Simulation summary

Q: What does DFT (r2SCAN) give for C15 HfCo2 (space group Fd-3m)?
A: The magnetization M is 0.7 μB per atom.

Task: estimate the HSE06, as a correction to r2SCAN result for the (101) surface plane of KCdCl3 (potassium cadmium trichloride) (space group Pnma).
Answer: HSE06 electron affinity 3.10 eV and ionisation energy (IE) of the most stable crystal face calculated with HSE06 8.15 eV

Task: estimate the r2SCAN+rVV10 result for the (001) surface plane of SrHfO3 (strontium hafnate) (space group Cmcm) (remark: from the mean of two faces 1.6 eV apart; the crystal distorts in a learned potential).
Answer: E_vac − E_CBM (semilocal DFT) 0.61 eV and depth of the valence band maximum below the vacuum level in semilocal DFT 5.21 eV

Q: What does r2SCAN+rVV10 give for romarchite (tin monoxide)?
A: The calculated density is 6.61 g/cm3, the energy above the lowest-energy combination of other phases is 217 meV per atom and the crystal binding energy relative to isolated atoms is 4.41 eV/atom.
Experimentally, SnO (P4/nmm) has a density of 6.446 g/cm³ (tetragonal) and a cohesive energy of 4.3 eV per atom (heat of atomization of crystalline solid).